Calculated properties

Rb2K3Cl5 (C2/m) / HSE / theoretical E_gap 6.39 eV
rhombohedral ZrSiC2 (R3m), at 2.5 GPa / GGA-PBE / theoretical minimum direct energy gap 0.783 eV
Ta2WMo2 (Fmmm), +1.6% uniaxial strain along [001], other dimensions held / PET-OMAD-S (machine-learned potential) / strain energy 4.204 meV per atom / σ_uniaxial (tensile > 0) 5.096 GPa
tetragonal FeAs2F12 (I-42d) / PBE+U / volume per atom 14.9 Å^3/atom
trigonal Hg2SrAs2 (P-3m1) / GGA-PBEsol / density of states within about 0.2 eV of the Fermi energy 0.076 states/eV per atom
cubic Al3BN4 (P-43m), (001) in-plane biaxial strain of +3.6%, no out-of-plane cell relaxation / PET-OMat-S (machine-learned potential) / strain energy 35.95 meV per atom / mean in-plane normal stress in the tension-positive convention 15.73 GPa
rhombohedral VNbC2 (R-3m) / MACE-MPA-0 (machine-learned potential) / volume per atom 10.3 Å^3/atom
orthorhombic Ni3Cs2P2I2 (Fmm2), +0.5% (100) biaxial strain / GGA-PBEsol (remark: doubtful) / hole conductivity effective mass (directional harmonic mean) 4.180 mₑ
tetragonal MoOS (P4/nmm) / DFT-LDA / volume per atom 13.2 Å^3/atom
orthorhombic MnCuPO4 (Cmcm) / PBE+U / cell length a 5.667 Å / b-axis lattice constant 8.762 Å / c lattice constant 6.328 Å
tetragonal Pb2CO2 (I-4m2) / PBE+D3(BJ) / volume per atom 16.5 Å^3/atom
InAlN2 (P3m1), +1.5% uniaxial strain along [0001], other dimensions held / GGA-PBEsol / theoretical minimum direct energy gap 0.804 eV; vs experiment: Al0.5In0.5N (alloy, wurtzite, P63mc): optical gap = 2.56 eV (film, sputtered on sapphire, degenerate n-type 10^20-10^21 cm-3, Burstein-Moss shifted)